DFT results

Formula  Space group  System  Functional  Remark  Result
Cl2Ni3O10Se4  C2/m, #12  -  DFT (PBEsol)  not the ground state  shear modulus (Hill average) 27.55 GPa; Young's modulus (Hill average) 68.91 GPa; largest spin moment on one atom 1.547 μB; Poisson's ratio (Hill average) 0.250
HfNb3O6  R-3, #148  Br on the O site (3-fold site), 1 of 24 replaced  N12  -  calculated gap between filled and empty levels 0.000 eV